crystal; system; theory; result
aqueous [Ir(NH₃)(H₂O)₅] complex with a net charge of +4; octahedral, doublet; ωB97M-V/SMD//B3LYP-D4 with no outer waters; "IAO net charge q(Ir) 1.79 e; intrinsic atomic orbital charge on the ammonia ligand 0.45 e; average IAO charge per water ligand 0.35 e; maximum hydrogen IAO charge 0.485 e; spin population on Ir 0.80"
[Ir(NH₃)(H₂O)₅]3+ cation in aqueous media; octahedral, singlet; ωB97M-V/SMD//B3LYP-D4 with no outer waters; "IAO net charge q(Ir) 1.35 e; intrinsic atomic orbital charge on the ammonia ligand 0.38 e; average IAO charge per water ligand 0.25 e; maximum hydrogen IAO charge 0.458 e"
IrCl₂(H₂O)₄²⁺ (aq); octahedral, doublet; ωB97M-V/SMD//B3LYP-D4 with no outer waters; "IAO net charge q(Ir) 1.50 e; mean IAO ligand charge ⟨q(Cl)⟩ -0.32 e; average IAO charge per water ligand 0.28 e; maximum hydrogen IAO charge 0.468 e; spin population on Ir 0.71"